Calculated properties

* MoReGaC (P-3m1): r²SCAN volumetric mass density 11.77 g/cm^3, mean nearest-neighbour distance 2.262 Å, unit-cell edge length a 2.972 Å, c-axis lattice parameter 13.42 Å, Re-site bond length averaged over the 3 nearest neighbours 2.131 Å
* TiPdPb (F-43m): DFT-LDA hole effective mass mh* harmonically averaged over directions 0.836 m0, Voigt–Reuss–Hill shear modulus 44.31 GPa, Young's modulus E in the Hill approximation 119.6 GPa, elastic tensor component C11 180.8 GPa, elastic tensor component C12 109.1 GPa
* Cu2HgGeSeTe3 (Cm), +1.2% biaxial strain in the (001) plane: CHGNet 0.3.0 (machine-learned potential) volume per atom 28.1 Å3/atom
* La4Zr3TiBi2Sb2 (C2): GGA-PBEsol net magnetic moment μ 0.13 Bohr magnetons per atom
* Zr4CrAlN2 (P-6m2): GGA-PBEsol (remark: doubtful) ΔHf -0.90 eV per atom
* CrNiF6 (R-3), -1% biaxial strain in the (0001) plane: r²SCAN net magnetic moment μ 0.00 Bohr magnetons per atom
* Pd3In2Sn3 (R-3m): PET-OMAD-S (machine-learned potential) volume per atom 20.0 Å3/atom
* Co7Ge (Fm-3m): BEEF-vdW ΔHf 0.01 eV per atom
* MgPb3Sn2Te6 (P3m1): PBE0 calculated Eg 1.32 eV
* ordered Zr0.75Ti0.25Se2 (Imm2): HSE volume per atom 25.5 Å3/atom
* Ti2Co3Ni2Al3 (P4mm), at 8 GPa: EAM (force field) volume per atom 12.9 Å3/atom
* TiZr2C2 (Immm): AM05 density of states within about 0.2 eV of the Fermi energy 0.522 states/eV per atom
* VNbCN (C2/m): r²SCAN volume per atom 10.1 Å3/atom
* Ru4IrNi (P3m1): PET-OMat-S (machine-learned potential) Voigt–Reuss–Hill shear modulus 143.5 GPa, Young's modulus E in the Hill approximation 368.0 GPa, elastic tensor component C11 499.3 GPa, elastic tensor component C12 177.8 GPa, elastic tensor component C13 166.6 GPa, elastic tensor component C33 512.0 GPa
* PdCuSn6 (P-1): PET-OMat-S (machine-learned potential) ΔHf -0.08 eV per atom
* CuAl2Se4 (R-3m): DFT-LDA (remark: doubtful: it includes the strain energy of another functional's geometry) ΔHf -0.57 eV per atom
* Y2Ni3AlGe4 (P-4m2): GGA-PBEsol elastic tensor component C44 60.44 GPa, Poisson's ratio (Voigt–Reuss–Hill average) 0.322, polycrystalline longitudinal sound velocity 5.237 km s⁻¹, transverse elastic wave velocity in the polycrystal 2.683 km s⁻¹, Debye temperature from elastic constants 354.8 K
* YBO2Se (Cmc2_1), +2.4% uniaxial strain along [010], other dimensions held: SG4 elastic strain energy 2.077 meV/atom, uniaxial stress (+ tensile, − compressive) 1.634 GPa
* GaAl3SbPAs2 (Amm2): GGA-PBEsol volume per atom 23.6 Å3/atom
* SrZrF6 (Fm-3m): GGA-PBEsol (remark: doubtful) hole effective mass mh* harmonically averaged over directions 5.886 m0
* RhTeBr (P3m1): DFT-LDA lowest optical-branch frequency at the BZ center (negative for an imaginary mode) 119.2 cm⁻¹
* La2Cr2C3 (C2/m): PET-OMat-S (machine-learned potential) volume per atom 14.8 Å3/atom
* Sn7Ge7Si2 (P3m1), -2% biaxial strain in the (10-10) plane: GGA-PBEsol volume per atom 26.6 Å3/atom
* BaIrSiO6 (P312), on the lattice of BaIrGeO6: r²SCAN calculated Eg 0.00 eV